rev-vdW-DF2 run on clean Si(001)-2×1, band of the Si-H stretch of SiH bonded to three Si (one mode per cell) at the reacting site after the step AsH3(g) → AsH2* + H* (at the two atoms of one dimer (bare Si and bare Si)), 2.4 nm² cell (remark: not checked against measurements; the product may have lower forms) finished: out-of-plane IR intensity per cell = 12 km/mol
PBEsol run on tetragonal SrPdSn3 in I4mm, cell and coordinates from the r²SCAN meta-GGA finished: ρ₀λ product along a (constant mean free path approximation) = 16.5 ×10⁻¹⁶ Ω m², ρλ along the c axis at constant λ = 24.3 ×10⁻¹⁶ Ω m², ρλ product (constant mean free path, from the direction-averaged conductivity) = 18.5 ×10⁻¹⁶ Ω m²
r2SCAN ΔSCF run on cubic diamond (C), Se_C center, charge 0, atom: C with 4 C at 1.53 to 1.55 Å, 2.7 Å from the defect (remark: such values missed their lab check) finished: C 1s BE shift vs. pristine crystal = 0.29 eV, C 1s BE shift due to initial-state effects, relative to the perfect lattice = 0.35 eV, ΔEB(C 1s) due to final-state effects (vs. the pristine host) = -0.06 eV
HSE06 on r2SCAN geometries run on Sb-doped In2O3 (Ia-3, 9.5×10²⁰ cm⁻³, 3.12% of In sites substituted), r2SCAN cell dimensions of the dopant-free crystal, periodic neutral dopants on 6-coordinate sites with O ligands, local point group -3, spin-orbit effects excluded (remark: not checked against measurements; another form is close in energy, and other methods may prefer it; its carriers just fill a band of the ordered array, and might be free in a random alloy) finished: energy shift upon doping of the lowest component of the split valence band maximum = -0.365 eV, spectral weight of the lowest sublevel of the split valence band edge = 10 %, energy of the second-lowest VBM-derived level in the doped crystal relative to the undoped VBM = -0.036 eV, VBM spectral weight (second split component from the bottom) = 85 %
PBE0-D3(BJ)//ωB97X-D3(BJ) run on gas-phase dissociation ZrF4(OMe2) → ZrF3(OMe2) + F (remark: not checked against measurements) finished: bond cleavage energy at 0 K = 6.61 eV
LAK ΔSCF on r2SCAN geometries run on amorphous In-Ga-Zn oxide (In:Ga:Zn = 4:2:3), O atom (of a hydroxyl; neighbours In at 2.11 Å (which has 6 O), In at 2.24 Å (6 O); H at 0.983 Å; 0.98 Å from the defect) at interstitial H (charge -1; as a hydroxyl; nearest metals In at 2.4 Å, In at 2.5 Å, Ga at 2.9 Å, Ga at 2.9 Å and In at 3.1 Å) (remark: a learned potential made the glass; it may ionize in a larger cell; metals trap two of the electrons, and in HSE06 such forms are almost never as stable as charge +1; includes a lasting rearrangement of the glass; without the cell's charged background, about 0.2 eV higher per unit of positive charge) finished: O 1s XPS binding energy shift vs. the mean over O atoms in the defect-free film = 0.75 eV
HSE06 on r2SCAN geometries run on amorphous phase of In-Ga-Zn-O with 1:3:6 cation stoichiometry, Zn atom (neighbours O at 1.91, 1.94 and 2.08 Å; nearest metal Zn at 3.00 Å; 1.86 Å from the defect) at an O vacancy (charge +1; the missing O was bonded to 1 In, 1 Ga and 2 Zn; nearest metals Zn at 1.8 Å, Zn at 1.9 Å, Ga at 2.3 Å, In at 2.5 Å and Zn at 2.8 Å) (remark: a learned potential made the glass; this form is never the stable one in HSE06) finished: s-orbital spin population in the atom's PAW sphere = 0.056 electrons, p-electron spin moment of the atom within its PAW sphere = 0.050 electrons, d contribution to the atomic spin moment inside the PAW sphere = 0.004 electrons
ωB97M-V//ωB97X-D3(BJ) run on gaseous IrCp(N2), name: (cyclopentadienyl)(dinitrogen)iridium finished: contribution of iridium 5d atomic orbitals to the molecular orbital holding the excess electron in the relaxed anion = 51 %, contribution of carbon 2p atomic orbitals to the molecular orbital holding the excess electron in the relaxed anion = 26 %, contribution of nitrogen 2p atomic orbitals to the molecular orbital holding the excess electron in the relaxed anion = 20 %, r_rms (added-electron orbital, anion at its optimized geometry) = 2.0 Å
HSE06 run on wurtzite CdSe in P63mc, Cu on Cd's site (remark: this method missed its lab check on levels) finished: free-to-bound emission linewidth at 300 K (electron capture in charge state 0) = 0.24 eV
r2SCAN+rVV10//rev-vdW-DF2 run on Ru(dmbd)(CO) adsorbed on Ru/Si-terminated CsCl-type RuSi(110), dmbd: 2,3-dimethylbutadiene (remark: the same calculation in rev-vdW-DF2 missed its lab check) finished: formation energy relative to Ru(s), CH4(g), H2O(g) and H2(g) = 6.55 eV
r2SCAN run on beta-Ga2O3 in C2/m, H_O center, 4i Wyckoff site, 3 Ga neighbours, mean distance 1.87 Å finished: hydrogen Bader net charge at a total defect charge of +1 = -0.48 e, hydrogen Bader net charge at a total defect charge of -1 = -0.43 e
RPBE//rev-vdW-DF2 run on *C2H6 → *C2H5 + *H on RuAl(100) (Al-terminated) finished: reaction barrier measured from the adsorbed reactant = 1.71 eV, ETS − E(gas-phase reactant) = 1.79 eV
transition-state theory on rev-vdW-DF2//r2SCAN+rVV10 run on bare Ru(0001), reaction BuPO3H2 → O2P(OH)Bu* + H* (by O-H scission; BuPO3H2 = butylphosphonic acid), 1.01 nm² cell, gas at 10 Pa (remark: this method missed its lab check on sticking probabilities) finished: Arrhenius activation energy Ea with the adsorbed state as initial state, T = 250 °C = 0.15 eV, decadic logarithm of the rate coefficient in s⁻¹ for reaction out of the adsorbed state at 250 °C = 11.2, log10 of the reverse rate constant in s⁻¹ at 250 °C = 1.6, log10 of the reactive sticking coefficient at 250 °C = 0.0
PBEsol run on single NbOCl2 sheet adopting the NbOI2 crystal structure, under +4% biaxial strain, relaxed from a polar initial structure (remark: not checked against measurements) finished: VBM energy with the top-side vacuum level set to zero = -5.799 eV, CBM vs. vacuum (top surface) = -4.781 eV
r2SCAN run on cubic In2O3, Hg_In center, ground-state configuration in each charge state (remark: not checked against measurements) finished: relaxation volume of the defect with charge 0 = 4.6 Å^3
HSE06 run on interstitial H near the interface of SiO2 on Si(001), 7.1 Å into the Si from interface 1, bonded to 2 Si at charge +1, bonded to 1 Si at charge -1 (remark: one site in one model; a metastable level; this method missed its lab check) finished: Fermi energy relative to the Si VBM at which charge states +1 and 0 are equally stable = 0.93 eV, CTL (+1/0) depth below the Si CBM = 0.20 eV, E(+1/0) − EV, with EV of amorphous SiO2 = 4.54 eV, (+1/0) charge transition level below the CBM of amorphous SiO2 = 2.93 eV
RPBE//r2SCAN+rVV10 run on fluorinated m-ZrO2(-111) with 18.0 F/nm², ligand transfer F* + AlCl(CH3)2 → Cl* + AlF(CH3)2, which hands Cl to a top Zr atom (originally bonded to 5 F and 3 O), 1.33 nm² slab cell (remark: r2SCAN+rVV10 missed its lab check on barriers; a higher saddle may lie on the way; other bonds change too; the barrier may be largely the molecule's release from another site; the product has a lower form; the starting site has a lower form; the surface is metastable, as it has a lower form) finished: effective barrier including desorption, defined as the largest rise from any state to a later state = 1.34 eV
RPBE run on cubic Fe in Im-3m, [100] tensile deformation with full transverse and shear relaxation (remark: functionals differ widely for this metal) finished: tensile stress (true) at 1% extension = 1.50 GPa, tensile stress (true) at 2.5% extension = 3.27 GPa, tensile stress (true) at 5% extension = 5.44 GPa, tensile stress (true) at 7.5% extension = 7.32 GPa, tensile stress (true) at 10% extension = 8.35 GPa, tensile stress (true) at 11.2% extension = 8.40 GPa
r2SCAN+rVV10 run on SiOCH model surface of methylated a-SiO2 (2.8 Si-CH3/nm², 1.4 OH/nm²), (1,3-cyclohexadiene)(p-cymene)ruthenium adsorbed, in-plane cell area 1.45 nm² (remark: one patch of a glass that a learned potential made; the slab may have a lower form) finished: adsorption-induced change in cell dipole moment, positive with the positive end outward = -0.11 e Å, ZPVE contribution to the adsorption energy = 0.05 eV, entropy of adsorption in the harmonic approximation at 250 °C and 1 bar = -214 J/(mol K)
transition-state theory on r2SCAN+rVV10 run on clean TiN(100) surface, reaction [C5H4N]* + Ru(dmbd)(CO)3 → [C5H4N]Ru(dmbd)(CO)2* + CO (Ru(dmbd)(CO)3 = tricarbonyl(2,3-dimethylbutadiene)ruthenium) at a full inhibitor layer of pyridine (bound by pyridine → C5H4N* + ½ H2; 4.5 per nm²), at a gas pressure of 10 Pa, in a 1.78 nm² simulation cell (remark: not checked against measurements; a structure isn't fully relaxed; from a constrained structure, not a true saddle; its electronic state is in doubt; with estimated vibrations) finished: log10 of the pre-exponential factor for the reaction from the adsorbed state in s⁻¹ at 250 °C = 11.1, decadic logarithm of the rate coefficient in s⁻¹ for reaction out of the adsorbed state at 250 °C = -47.3
r2SCAN + transition-state theory with a kT/h prefactor run on intact Ga–O bond near the amorphous HfO2/amorphous InGaZnO4 interface, 1.4 Å into the amorphous InGaZnO4 from interface 1, total charge 0, reaction: among the atoms of Ga-O + H2, a step that breaks Ga-H, Ga-H and O-H and forms Ga-H, Ga-H and O-H (remark: one path at one site in one model; a more direct path may be much lower; not checked against measurements) finished: log10(kf/s⁻¹) with zero-point energy correction at 125 °C = 3.1, log10(kf/s⁻¹) with zero-point energy correction at 400 °C = 7.4, log10 of the ZPE-corrected reverse rate constant in s⁻¹ at 125 °C = -1.7, log10 of the ZPE-corrected reverse rate constant in s⁻¹ at 400 °C = 4.5
ωB97M-V//ωB97X-D3(BJ) run on gaseous Ge(vinyl)4, name: tetravinylgermane finished: contribution of carbon 2p atomic orbitals to the molecular orbital that loses an electron on vertical ionization = 83 %, contribution of hydrogen 1s atomic orbitals to the molecular orbital that loses an electron on vertical ionization = 7 %, contribution of germanium 4p atomic orbitals to the molecular orbital that loses an electron on vertical ionization = 6 %, root-mean-square radius of the orbital emptied on vertical ionisation = 2.5 Å
r2SCAN run on amorphous oxide of Ga and Zn in the atomic ratio 1:1, Ga atom (neighbours O at 1.84, 1.84, 1.85 and 1.91 Å; nearest metal Ga at 3.12 Å; 4.7 Å from the defect) at an O vacancy (charge +1; the missing O was bonded to 2 Ga and 1 Zn; nearest metals Ga at 1.6 Å, Zn at 2.6 Å, Ga at 2.7 Å, Ga at 3.1 Å and Zn at 3.2 Å) (remark: not checked against measurements; a learned potential made the glass; this method's Ga and In couplings were 30 to 70% too small in two measured radicals; the isotropic part lacks core polarization; this form is never the stable one in HSE06) finished: isotropic hyperfine parameter for ⁶⁹Ga = 29.7 MHz, smallest-magnitude ⁶⁹Ga A-tensor principal value = 28.1 MHz, intermediate-magnitude principal component of the gallium-69 hyperfine interaction = 28.8 MHz, gallium-69 principal hyperfine parameter A of largest magnitude = 32.2 MHz
r2SCAN on r2SCAN+rVV10 geometries run on hydroxylated α-Al2O3(1-102), with 4.1 terminal OH and 4.1 bridging OH per nm², surface O atom (bonded to Al, and to Si of the adsorbate; accepting an H bond from O; level with the adsorbate-free surface's top heavy atom) beside the adsorbed product of the step O-H* + SiMe3(NMe2) → O-SiMe3* + HNMe2, coverage 0.82 per nm² (remark: the product may have lower forms) finished: ground-state q_Bader(O) = -1.61 e, Bader charge on O in the core-hole state, including the charge of the hole = -0.92 e
ωB97M-V without VV10//ωB97X-D3(BJ) run on gaseous RhI(CO)2, name: dicarbonyliodorhodium finished: net dipole moment = 2.97 D
r2SCAN+rVV10 run on a free-standing (100) film of 8 cation layers cut from anatase (I41/amd) TiO2, in-plane lattice relaxed, with areas as cut, bare (remark: not checked against measurements) finished: ⟨q_Bader⟩ of cations in cation layer 1 (surface layer = 1, average of both faces) = 2.28 e, ⟨q_Bader⟩ of cations in cation layer 2 (surface layer = 1, average of both faces) = 2.33 e, ⟨q_Bader⟩ of cations in cation layer 3 (surface layer = 1, average of both faces) = 2.36 e, ⟨q_Bader⟩ of cations in cation layer 4 (surface layer = 1, average of both faces) = 2.36 e
HSE06 run on Hf0.5Zr0.5O2 in the monoclinic P21/c phase, V substituting on 6.25% of cation sites and N on 3.12% of anion sites, unstressed, disorder represented by a single Hf15Zr15V2O62N2 quasirandom cell (remark: not checked against measurements) finished: ⟨ε∞⟩ = 4.53
r2SCAN + a Boltzmann size-effect model run on α-MoSi2 in I4/mmm, J ⟂ [010] within the (101) surface plane, single crystal, Fuchs-Sondheimer-type diffuse surfaces with p = 0 (remark: not checked against measurements; its bulk resistivity comes from a calculation that missed its lab check) finished: 295 K resistivity of a square nanowire, 5 nm × 5 nm cross-section = 93.0 μΩ cm, 295 K resistivity of a square nanowire, 10 nm × 10 nm cross-section = 54.3 μΩ cm, 295 K resistivity of a square nanowire, 20 nm × 20 nm cross-section = 33.9 μΩ cm
rev-vdW-DF2//r2SCAN+rVV10 run on clean InP(001)-2×4 with mixed dimers, neutral Be atom on In's site, 2.77 nm² cell (remark: r2SCAN+rVV10 missed its lab check) finished: surface segregation energy referenced to layer 6, negative if favored = 0.81 eV, segregation energy from the sixth atomic layer to the second atomic layer (a fourfold site next to two cations) (negative if favourable) = 0.24 eV, segregation energy from the sixth atomic layer to the second atomic layer (a threefold site next to one cation) (negative if favourable) = 0.09 eV, layer-6-to-layer-4 segregation energy, negative values favour segregation = -0.13 eV
r2SCAN+rVV10//rev-vdW-DF2 run on CH3O adsorbed on the Al/Sc-terminated Al3Sc(111) surface (remark: the same calculation in rev-vdW-DF2 missed its lab check) finished: E_f [CH4(g)/H2O(g)/H2(g) reference] = -0.57 eV
r2SCAN-D4//ωB97X-D3(BJ) run on gaseous WOCl, name: chlorooxotungsten (remark: not checked against measurements) finished: ionization energy without geometry relaxation = 9.15 eV, adiabatic ionisation energy = 8.47 eV, EA (vertical) = 1.48 eV
ωB97M(2)//PBE0-D3(BJ) run on gas-phase reaction Mg(nPr)Cl → MgCl + nPr (remark: not checked against measurements) finished: bond dissociation enthalpy (BDE) at 298 K = 237.8 kJ/mol